LaYGa2O6 in P4/mmm, at 3 GPa / PBEsol / electron effective mass: 0.52 m_0